Simulation summary

According to r2SCAN meta-GGA, Sc₇Si₃ in No. 62 (remark: the magnetic order is undecided) has a largest local moment of 0.18 Bohr magnetons, a volume magnetization μ_0M of 0.01 T, an absolute DOS spin polarization at E_F of 6 % and an energy of the lowest non-ferromagnetic order relative to the ferromagnetic state of 1 meV per magnetic atom.
At the r2SCAN meta-GGA level, La₃Co₄Ni₁₁ in No. 65 shows a largest local moment of 1.88 Bohr magnetons, a volume magnetization μ_0M of 0.47 T, an absolute DOS spin polarization at E_F of 55 % and an energy of the lowest non-ferromagnetic order relative to the ferromagnetic state of 8 meV per magnetic atom.
At the r²SCAN+rVV10 level, PtVSbS₆ in No. 2 shows a largest local moment of 1.57 Bohr magnetons, a volume magnetization μ_0M of 0.00 T and an energy of the lowest non-ferromagnetic order relative to the ferromagnetic state of -27 meV per magnetic atom.
At the r2SCAN meta-GGA level, CrB₂C₂ in No. 58 shows a largest local moment of 2.02 Bohr magnetons, a volume magnetization μ_0M of 0.00 T, an absolute DOS spin polarization at E_F of 0.00 % and an energy of the lowest non-ferromagnetic order relative to the ferromagnetic state of -17 meV per magnetic atom.